thermal ALD of HfN on Hf/N-terminated HfN(100) from Hf(N(CH3)2)3Cp, then (CH3)2NNH2, doses: 10 Pa for 2 s then 100 Pa for 10 s, with 5 s purges / a mean-field microkinetic model on optB88-vdW//rev-vdW-DF2 (worse than guessing on published processes) (remark: this model missed its lab check; the model lacks some of a nitride's states, so a lack of growth may be false; growth from the precursor alone may be false; the model has no sink for the precursor's carbon, so any that stays limits growth; saturation is unsure, as dense layers rebuild the surface; self-limited growth, off the film's composition, with solid C favoured) / net growth per cycle (GPC) of Hf at 400 °C: 1.0 atoms/nm² / net growth per cycle (GPC) of N at 400 °C: 1.4 atoms/nm²
thermally activated ALD of HfSi on the (210) plane of HfSi terminated by silicon (cell edges a > c > b), dosing HfF$_{4}$ and then SiH$_{4}$, doses: 10 Pa for 2 s then 100 Pa for 10 s, with 5 s purges / a mean-field microkinetic model on rev-vdW-DF2 (worse than guessing on published processes) (remark: this model missed its lab check; some by-products' volatility is assumed; no growth of HfSi; that may be false, as this functional puts deposition too far uphill; growth may be false, as a reactant would probably just condense) / net growth per cycle (GPC) of Hf at 100 °C: 0.00 atoms/nm² / net growth per cycle (GPC) of Si at 100 °C: 0.00 atoms/nm² / net growth per cycle (GPC) of Hf at 200 °C: 0.00 atoms/nm² / net growth per cycle (GPC) of Si at 200 °C: 0.00 atoms/nm²